With GGA-PBEsol, we obtain for the (11-20) Co4PdNi surface (space group P-6m2, no. 187) (7.6 Å thin film) an average distance from each atom to its closest neighbor of 2.382 Å, an extent of the slab's atomic coordinates along the surface normal of 6.965 Å and a minimum nearest-neighbour distance of 2.338 Å.
Calculations on the (0001) surface of Fe4CoAl2 (space group R-3m) (5.8 Å film) with GGA-PBEsol yield an average distance from each atom to its closest neighbor of 2.364 Å, an extent of the slab's atomic coordinates along the surface normal of 4.650 Å and a minimum nearest-neighbour distance of 2.325 Å.
With GGA-PBEsol, we obtain for a slab cut parallel to the (11-20) plane of BaAuGe (~9 Å thick, indexed on the ordered crystal's axes, outermost Ba replaced by Sr) an average distance from each atom to its closest neighbor of 2.770 Å, a thickness between the outermost atoms of 6.871 Å and a separation between a replacement atom and the closest atom in the rest of the thin film of 3.344 Å.
With r²SCAN, we obtain for the (110) LaYRuCu surface (space group F-43m, no. 216) (7.3 Å thin film) an average distance from each atom to its closest neighbor of 2.871 Å, an extent of the slab's atomic coordinates along the surface normal of 5.309 Å and a minimum nearest-neighbour distance of 2.664 Å.
Calculations on the (110) Cs2NaTiBr6 surface (space group Fm-3m, no. 225) (15.4 Å thin film) with r²SCAN yield an average distance from each atom to its closest neighbor of 2.848 Å, an extent of the slab's atomic coordinates along the surface normal of 15.24 Å and a minimum nearest-neighbour distance of 2.492 Å.
Calculations on the (010) Tb2Fe2CSi2 surface (space group C2/m, no. 12) (5.8 Å thin film) with GGA-PBEsol yield an average distance from each atom to its closest neighbor of 2.107 Å, an extent of the slab's atomic coordinates along the surface normal of 3.898 Å and a minimum nearest-neighbour distance of 1.737 Å.
With r²SCAN, we obtain for the (001) PdCuSn surface (space group I4/mmm, no. 139) (13.5 Å thin film) an average distance from each atom to its closest neighbor of 2.665 Å, an extent of the slab's atomic coordinates along the surface normal of 11.05 Å and a minimum nearest-neighbour distance of 2.623 Å.
With r²SCAN, we obtain for the (110) Ca2LaY surface (space group P4mm, no. 99) (5.3 Å thin film) an average distance from each atom to its closest neighbor of 3.501 Å, an extent of the slab's atomic coordinates along the surface normal of 2.841 Å and a minimum nearest-neighbour distance of 3.338 Å.
Calculations on the (10-10) Sc2Ir3Ga surface (space group P-3m1, no. 164) (7.6 Å thin film) with r²SCAN yield an average distance from each atom to its closest neighbor of 2.585 Å, an extent of the slab's atomic coordinates along the surface normal of 6.691 Å and a minimum nearest-neighbour distance of 2.481 Å.
With HSE, we obtain for the (010) MgAgInSe3 surface (space group Cm, no. 8) (8.5 Å thin film) an average distance from each atom to its closest neighbor of 2.546 Å, an extent of the slab's atomic coordinates along the surface normal of 7.180 Å and a minimum nearest-neighbour distance of 2.507 Å.
Calculations on the (010) surface of Cd3Zn2SeTe4 (space group Imm2) (6.6 Å film) with HSE yield an average distance from each atom to its closest neighbor of 2.660 Å, an extent of the slab's atomic coordinates along the surface normal of 4.989 Å and a minimum nearest-neighbour distance of 2.497 Å.
With r²SCAN, we obtain for the (11-20) KRhSe2 surface (space group R-3m, no. 166) (9.6 Å thin film) an average distance from each atom to its closest neighbor of 2.643 Å, an extent of the slab's atomic coordinates along the surface normal of 8.773 Å and a minimum nearest-neighbour distance of 2.367 Å.